Calculated properties

Compound; Space group; System; Theory; Remark; Result
tetragonal NbCu2Al3; P4/mmm, No. 123; -; r2SCAN+SOC; -; density of states within about 0.2 eV of the Fermi energy 0.349 states/eV per atom
Zr2CoNi; P21/m; -; HISS; -; calculated energy band gap 0.00 eV
BaPtAs2O8; C2/m; -; DFT-PBEsol; -; "arithmetic mean of the Voigt and Reuss shear moduli 29.93 GPa; Young's modulus E in the Hill approximation 77.34 GPa; Poisson's ratio (Hill) 0.292; longitudinal acoustic velocity (polycrystalline average) 4.166 km s⁻¹; vt (polycrystal) 2.258 km s⁻¹"
MgZnZr2Rh2; Imma; -; DFT-PBEsol; -; "longitudinal acoustic velocity (polycrystalline average) 5.032 km s⁻¹; vt (polycrystal) 2.699 km s⁻¹; ΘD (elastic) 351.2 K"
rhombohedral HfMoWC2; R3m, No. 160; in the unit cell of HfTiWC2; DFT-r2SCAN; -; ρλ along the c-axis 7.962 10⁻¹⁶ Ω m²
tetragonal CoRh2Au; I-4m2, No. 119; -; SCAN; -; magnetic moment per atom 1.04 μB per atom
trigonal Zn2SeTe; P3m1, No. 156; P = 1 GPa; PET-MAD-S 1.6+D3(BJ) (machine-learned potential); -; volume 24.7 A^3/atom
L12 VPt3; -; +2% [111] uniaxial strain; MEAM (force field); without LO-TO splitting; highest phonon wavenumber at q = 0 (without LO–TO splitting) 262 cm⁻¹